| Formula | Symmetry | Method | Computed direct band gap [eV] |
|---|---|---|---|
| KAg5Te3 | P42/mnm, #136 | HSE06 | 0.24 |